Computed values

| Formula | Theory | Remark | Result |
|---|---|---|---|
| the gas-phase reaction Si(CH3)3(OCH(CH2N(CH3)2)(CH3)) → CH3CHCHN(CH3)CH3 + Si(CH3)3(OH) | PBE0-D3(BJ) | not checked against measurements | 298 K enthalpy of reaction 39.1 kJ mol⁻¹; molar reaction entropy at 298 K, 1 bar 203 J/(mol K) |
| the gas-phase reaction B(NEtMe)3 + NH3 → B(NH2)(NEtMe)2 + HNEtMe | r2SCAN-D4//PBE0-D3(BJ) | not checked against measurements | molar enthalpy of reaction, Δ_rH_m, at 298 K -0.9 kJ mol⁻¹ |